Simulation summary

Q: What does r2SCAN+U+rVV10 give for BrF3Mn2 (space group P-3m1)?
A: The saturation magnetisation μ_0M_s is 1.09 T.

Q: What does r²SCAN give for Bi2O6RhZn (space group R3)?
A: The saturation magnetisation μ_0M_s is 0.092 T and the Fermi-level spin polarization is -67 %.

Q: What does r2SCAN+rVV10 give for PaS3 (space group P2_1/m)?
A: The saturation magnetisation μ_0M_s is 0.042 T and the Fermi-level spin polarization is 99 %.

Task: estimate the r²SCAN result for BiCu2F6 (space group C2/m).
Answer: saturation magnetisation μ_0M_s 0.091 T and Fermi-level spin polarization -100 %

Task: estimate the r2SCAN+U result for F12Na2NiRh3 (space group R-3m).
Answer: saturation magnetisation μ_0M_s 0.041 T and Fermi-level spin polarization -100 %

Task: estimate the r²SCAN result for Ge7V10 (space group P-31m).
Answer: saturation magnetisation μ_0M_s 0.083 T and Fermi-level spin polarization -3 %

Task: estimate the r²SCAN result for Ag2BaMnS4 (space group I222).
Answer: saturation magnetisation μ_0M_s 0.20 T and Fermi-level spin polarization 75 %

Task: estimate the r²SCAN result for Mo4NiV5 (space group P4/mmm).
Answer: saturation magnetisation μ_0M_s 0.13 T and Fermi-level spin polarization 14 %

Q: What does r²SCAN give for Fe2Rh3Al (space group Cmmm)?
A: The saturation magnetisation μ_0M_s is 1.27 T and the Fermi-level spin polarization is -69 %.

Q: What does r²SCAN give for Fe4Co8GaGe3 (space group R-3m)?
A: The saturation magnetisation μ_0M_s is 1.45 T and the Fermi-level spin polarization is 100 %.

Task: estimate the r2SCAN+rVV10 result for AgBr6Ra2 (space group P2_1/c).
Answer: saturation magnetisation μ_0M_s 0.038 T

Q: What does r2SCAN+rVV10 give for AmCdCsTe3 (space group Cmcm)?
A: The saturation magnetisation μ_0M_s is 0.31 T and the Fermi-level spin polarization is 100 %.

Task: estimate the r2SCAN+U result for O2V (space group Pbca).
Answer: saturation magnetisation μ_0M_s 0.38 T

Q: What does r2SCAN+U+rVV10 give for Cl6CsMgMn (space group C2)?
A: The saturation magnetisation μ_0M_s is 0.17 T.

Q: What does r²SCAN give for Fe3Sc (space group R-3m)?
A: The saturation magnetisation μ_0M_s is 1.28 T and the Fermi-level spin polarization is -34 %.

Task: estimate the r²SCAN result for AlSbV6 (space group Amm2).
Answer: saturation magnetisation μ_0M_s 0.088 T and Fermi-level spin polarization 8 %